{"compound": "Ba2MgAu4Zn3", "space_group": "P-4m2", "method": "DFT (PBEsol)", "density of states within about 0.4 eV of the Fermi energy [states/eV per atom]": 0.511}
{"compound": "Sb3Sc4Se", "space_group": "Cmmm", "system": "neutral Sb antisite on the Sc site (next to 4 Sb and 2 Se), 32-atom cell", "method": "DFT (r2SCAN)", "density of states within about 0.4 eV of the Fermi energy [states/eV per atom]": 0.331}